{"formula": "spinel Si3N4", "case": "biaxially strained by +3% in the (111) plane", "xc": "hybrid DFT (HSE06)", "lowest zone-center optical phonon frequency (negative if imaginary) [cm⁻¹]": 301.8}
{"formula": "orthorhombic VIr", "xc": "SG4", "lowest zone-center optical phonon frequency (negative if imaginary) [cm⁻¹]": 123.7}
{"formula": "rhombohedral Sr2AuAs", "sg": "R-3m", "xc": "DFT-PBEsol", "lowest zone-center optical phonon frequency (negative if imaginary) [cm⁻¹]": 62.06}
{"formula": "B1 InP", "case": "+1% equibiaxial strain in (110), other strain components zero", "xc": "DFT-PBEsol", "lowest zone-center optical phonon frequency (negative if imaginary) [cm⁻¹]": 153.0}
{"formula": "trigonal ordered CdS0.5Se0.25Te0.25", "sg": "P3m1", "xc": "BEEF-vdW", "lowest zone-center optical phonon frequency (negative if imaginary) [cm⁻¹]": 24.65}
{"formula": "BeAg2SnTe4", "sg": "I-42m", "case": "+2.25% shear strain between [100] and [001]", "xc": "PET-OMAD-S (machine-learned potential)", "lowest zone-center optical phonon frequency (negative if imaginary) [cm⁻¹]": 40.83}
{"formula": "Ag2CO3", "sg": "P21/m", "xc": "PET-OMat-S+D3(BJ) (machine-learned potential)", "lowest zone-center optical phonon frequency (negative if imaginary) [cm⁻¹]": 18.24}
{"formula": "rhombohedral ScNbP2", "sg": "R-3m", "xc": "DFT-PBEsol", "lowest zone-center optical phonon frequency (negative if imaginary) [cm⁻¹]": 161.9}
{"formula": "monoclinic ordered ZnS0.5Se0.25Te0.25", "sg": "Cm", "case": "at the lattice parameters of Sn4S2SeTe", "xc": "DFT-PBEsol", "lowest zone-center optical phonon frequency (negative if imaginary) [cm⁻¹]": 36.84}
{"formula": "CsCdCl3", "sg": "P63/mmc", "case": "on the lattice of FrCdCl3", "xc": "DFT-PBEsol", "lowest zone-center optical phonon frequency (negative if imaginary) [cm⁻¹]": 12.97, "average high-frequency dielectric constant": 3.037, "directionally averaged long-wavelength refractive index": 1.743, "signed birefringence (n_ε − n_ω)": 0.065}
{"formula": "orthorhombic ordered Mg0.25Zn0.75Se", "sg": "Pmm2", "xc": "PET-OMat-S (machine-learned potential)", "lowest zone-center optical phonon frequency (negative if imaginary) [cm⁻¹]": 57.68, "orientation-averaged phonon thermal conductivity at room temperature [W m-1 K-1]": 10.53, "isotropic average of the lattice thermal conductivity tensor at room temperature in the absence of isotopic disorder [W m-1 K-1]": 10.97}
{"formula": "A15 Ta3Au", "case": "biaxially strained by -1% in the (001) plane", "xc": "DFT (r2SCAN)", "lowest zone-center optical phonon frequency (negative if imaginary) [cm⁻¹]": 73.02}
{"formula": "tetragonal ScZrV2Bi2", "sg": "I4mm", "case": "at the lattice parameters of ScZrV2Sb2", "xc": "DFT-PBEsol", "lowest zone-center optical phonon frequency (negative if imaginary) [cm⁻¹]": 78.11}
{"formula": "tetragonal Y4Pt3Pd", "sg": "P4/mmm", "xc": "PET-OMat-S (machine-learned potential)", "lowest zone-center optical phonon frequency (negative if imaginary) [cm⁻¹]": 32.41}
{"formula": "rock-salt ScSe", "case": "biaxially strained by -1% in the (001) plane", "xc": "DFT (r2SCAN)", "lowest zone-center optical phonon frequency (negative if imaginary) [cm⁻¹]": 232.2}
{"formula": "tetragonal NiCuSn4", "sg": "P4/mmm", "case": "under +1.2% shear between [110] and [001]", "xc": "SevenNet-0 (machine-learned potential)", "lowest zone-center optical phonon frequency (negative if imaginary) [cm⁻¹]": 35.04}
{"formula": "L21 MnCo2Ge", "case": "biaxially strained by -1.5% in the (001) plane", "xc": "DFT (r2SCAN)", "lowest zone-center optical phonon frequency (negative if imaginary) [cm⁻¹]": 221.4}
{"formula": "tetragonal Ni2Al", "sg": "I4/mmm", "xc": "DFT (r2SCAN)", "lowest zone-center optical phonon frequency (negative if imaginary) [cm⁻¹]": 204.3}
{"formula": "tetragonal Au2In2BiSb", "sg": "P-4m2", "case": "biaxially strained by +2% in the (001) plane", "xc": "DFT-PBEsol", "lowest zone-center optical phonon frequency (negative if imaginary) [cm⁻¹]": 41.17}
{"formula": "tetragonal Cu2GaScS4", "sg": "I-42m", "xc": "DFT (r2SCAN)", "lowest zone-center optical phonon frequency (negative if imaginary) [cm⁻¹]": 74.79, "average high-frequency dielectric constant": 7.367, "directionally averaged long-wavelength refractive index": 2.714}
{"formula": "orthorhombic ordered Sr2Sb0.5As0.5", "sg": "Cmcm", "xc": "PET-OMAD-S (machine-learned potential)", "lowest zone-center optical phonon frequency (negative if imaginary) [cm⁻¹]": -56.83}
{"formula": "monoclinic WAs2", "sg": "C2/m", "xc": "PET-OMat-S (machine-learned potential)", "lowest zone-center optical phonon frequency (negative if imaginary) [cm⁻¹]": 123.5}
{"formula": "trigonal BaCo2F6", "sg": "P-31m", "case": "under uniaxial strain of +1.6% in the [11-20] direction", "xc": "MACE-MPA-0 (machine-learned potential)", "lowest zone-center optical phonon frequency (negative if imaginary) [cm⁻¹]": 80.74}
{"formula": "HfCuAl", "sg": "P4/nmm", "xc": "SevenNet-l3i5 (machine-learned potential)", "lowest zone-center optical phonon frequency (negative if imaginary) [cm⁻¹]": 75.19}
{"formula": "rhombohedral RbRhSe2", "sg": "R3m", "xc": "DFT-PBEsol", "lowest zone-center optical phonon frequency (negative if imaginary) [cm⁻¹]": 74.02, "orientation-averaged phonon thermal conductivity at room temperature [W m-1 K-1]": 4.971, "lattice thermal conductivity perpendicular to the c axis at room temperature [W m-1 K-1]": 6.412, "lattice thermal conductivity parallel to c (300 K) [W m-1 K-1]": 2.091, "isotropic average of the lattice thermal conductivity tensor at room temperature in the absence of isotopic disorder [W m-1 K-1]": 5.045}
{"formula": "AgAuO2", "sg": "Cmcm", "xc": "SevenNet-0 (machine-learned potential)", "lowest zone-center optical phonon frequency (negative if imaginary) [cm⁻¹]": 19.63}
{"formula": "tetragonal TiRh2Ge2", "sg": "I4/mmm", "case": "biaxially strained by +2% in the (001) plane", "xc": "DFT-PBEsol", "lowest zone-center optical phonon frequency (negative if imaginary) [cm⁻¹]": 62.84}
{"formula": "CuPN2", "sg": "I-42d", "case": "-0.8% biaxial strain in the (110) plane", "xc": "DFT (r2SCAN)", "lowest zone-center optical phonon frequency (negative if imaginary) [cm⁻¹]": 115.9, "average high-frequency dielectric constant": 6.060, "directionally averaged long-wavelength refractive index": 2.462}
{"formula": "LaIr2B2N", "sg": "I4/mmm", "case": "+1.6% uniaxial strain along [001]", "xc": "HSE03", "lowest zone-center optical phonon frequency (negative if imaginary) [cm⁻¹]": 103.1}
{"formula": "monoclinic Al2B2NAs3", "sg": "Cm", "xc": "DFT (r2SCAN)", "lowest zone-center optical phonon frequency (negative if imaginary) [cm⁻¹]": 78.51}
{"formula": "MgRh2O6", "sg": "P-31m", "xc": "DFT-PBEsol", "lowest zone-center optical phonon frequency (negative if imaginary) [cm⁻¹]": 183.8}
{"formula": "Hg2Cd3S2Te3", "sg": "Imm2", "xc": "DFT-PBEsol", "lowest zone-center optical phonon frequency (negative if imaginary) [cm⁻¹]": 13.34}